DFT (LDA) predicts that a sheet of InGaSe2 (two layers, turned 180°, Se over Se) (remark: doubtful) has an ionization energy of 5.70 eV.